Crystal & Symmetry & Theory & Formation energy from the elements [eV/atom] \\
\hline
orthorhombic F8In2NpSr & Pmmm & r2SCAN meta-GGA & -3.3 \\
orthorhombic AlBa3GaGe2 & Imm2 & r2SCAN meta-GGA & -0.6 \\
orthorhombic Ni6Ti5Zn & Immm & r2SCAN meta-GGA & -0.4 \\
monoclinic Cl6Fr5In & C2/m & r2SCAN+rVV10 & -2.0 \\
cubic O6Tl2UZr & Fm-3m & r2SCAN meta-GGA & -2.7 \\
tetragonal CHf2InSc & P4/mmm & r2SCAN meta-GGA & -0.6 \\
melilite CoGe2O7Sr2 & - & r2SCAN+U & -2.4 \\
PrCu3Ru4O12 & Im-3 & r2SCAN+U & -1.4 \\
monoclinic BaCl4Cr & C2/m & r2SCAN+U+rVV10 & -2.1 \\
monoclinic Ag5Zn2 & C2/c & r2SCAN meta-GGA & 0.0 \\
tetragonal As2Ba5Bi & I4/mcm & r2SCAN+rVV10 & -1.3 \\
monoclinic B4Cl4ILa4 & C2/m & r2SCAN+rVV10 & -1.7 \\
orthorhombic Na5RbTe3 & Cmcm & r2SCAN+rVV10 & -1.1 \\
C8H5NO3 & P21/c & r2SCAN+rVV10 & -0.1 \\
rhombohedral Cs4Se8Sm3Tm & R-3m & r2SCAN+rVV10 & -2.0 \\
orthorhombic Au2ScSn & Cmcm & r2SCAN meta-GGA & -0.6 \\
Ag5ICl8 & I-4m2 & r2SCAN+rVV10 & -0.5 \\
MgPd4Cu & C2/m & r2SCAN meta-GGA & -0.3 \\
orthorhombic CuLi2S4Si & Pmn2_1 & r2SCAN meta-GGA & -0.9 \\
monoclinic Br6CsNbTl & C2/c & r2SCAN+rVV10 & -1.2 \\
tetragonal AuBa2Pd4Sb3 & P-4m2 & r2SCAN meta-GGA & -0.8 \\
tetragonal GeHf4Ni & I422 & r2SCAN meta-GGA & -0.5 \\
C24H22ClNO3 & P1 & r2SCAN+rVV10 & -0.1 \\
hexagonal Ca5ClCr3O12 & P6_3 & r2SCAN+U & -2.7 \\
Cu3Zn2Al8 & Cmmm & r2SCAN meta-GGA & -0.1 \\
rhombohedral Be2F8TlW & R-3 & r2SCAN+U & -2.9 \\
orthorhombic N3Sr3W & Cmcm & r2SCAN meta-GGA & -0.9 \\
tetragonal Ag4Au4Mn & I4/mmm & r2SCAN meta-GGA & -0.1 \\
orthorhombic HfRh2 & Cmmm & r2SCAN meta-GGA & -0.9 \\
hexagonal Au2IrZn3Zr3 & P-62m & r2SCAN meta-GGA & -0.6 \\
monoclinic Nb5Ru4Ta & C2/m & r2SCAN meta-GGA & -0.3 \\
monoclinic P2SSc6 & P2_1/c & r2SCAN meta-GGA & -1.2 \\